| Crystal | Symmetry | Method | Result |
|---|---|---|---|
| IrCuAl4 | Cmmm | GGA-PBEsol | computed bandgap 0.0 eV |
| K5NaS3 | P-62m | vdW-DF2 | lowest q = 0 optical phonon frequency ν_opt (minus sign if imaginary) -63.88 1/cm |